Simulation summary

r²SCAN run on calcium wolframate [P2/c] finished: closest interatomic contact involving tungsten = 1.790 Å
r²SCAN run on barium tungsten oxide [P21/m] finished: closest interatomic contact involving tungsten = 1.801 Å